Computed values

We ran MN12-SX on RhNiCu$_{2}$Al$_{4}$ (Imma, No. 74) and found that its computed band gap E$_{g}$ is 0.00 eV. When Sr$_{4}$In$_{2}$Zn$_{6}$Sn$_{3}$Ge$_{5}$ (Fmm2, No. 42) (+1.5% biaxial strain in the (001) plane, other dimensions held) is calculated with HSE06, the computed band gap E$_{g}$ is 0.00 eV. We ran r²SCAN+SOC on BaPd$_{2}$Si$_{2}$ (P4/nmm, No. 129) and found that its computed band gap E$_{g}$ is 0.00 eV. In the lab, FeSe2 (orthorhombic, Pnnm) shows a band gap of 1.0 eV. We ran HSE06 on FeSe2 (C2/m) and found that its computed band gap E$_{g}$ is 1.37 eV. We ran LDA on HfMoN$_{2}$ (P$\bar{6}$m2, No. 187) (at 12 GPa) and found that its computed band gap E$_{g}$ is 0.00 eV. When BaPbSn$_{2}$O$_{6}$ (P4/mmm, No. 123) is calculated with PBEsol, the computed band gap E$_{g}$ is 1.20 eV. We ran TASK on a sheet of HfZrTi2Se8 (+1% uniaxial strain in its plane, at right angles to a shortest lattice vector, other dimensions held) and found that its computed band gap E$_{g}$ is 0.51 eV. We ran PBEsol on Ag2HgSnS3Se (Cm) and found that its computed band gap E$_{g}$ is 0.00 eV. We ran LDA on C$_{16}$H$_{4}$I$_{4}$Sb$_{4}$ (P$\bar{1}$, No. 2) (at 1.5 GPa) and found that its computed band gap E$_{g}$ is 0.00 eV. We ran LDA on MgCdPd$_{4}$Ga$_{2}$ (P4/mmm, No. 123) and found that its computed band gap E$_{g}$ is 0.00 eV. We ran PBEsol on monoclinic Cu2ZnGeS2Te2 (C2) (remark: doubtful: the gap is so narrow that the bands may be crossed or inverted) and found that its computed band gap E$_{g}$ is 0.14 eV. When Hf$_{3}$InP (Cmcm, No. 63) (+2.4% uniaxial strain along [010], other dimensions held) is calculated with r2SCAN, the computed band gap E$_{g}$ is 0.00 eV. When Ar (fcc, Fm-3m) is measured, the band gap is 14.2 eV. We ran LDA on hcp Ar (P63/mmc) and found that its computed band gap E$_{g}$ is 8.39 eV. When TiMo3Se2Te6 (P3m1) is calculated with HSE06, the computed band gap E$_{g}$ is 0.00 eV. When HfFeBC (P4/nmm, No. 129) (+4.5% biaxial strain in the (001) plane) is calculated with PBEsol+DMFT (remark: not the ground state), the computed band gap E$_{g}$ is 0.00 eV. We ran HSE06 on CdPbSSe (R3m, No. 160) (on the lattice of MgPbSSe) and found that its computed band gap E$_{g}$ is 1.08 eV.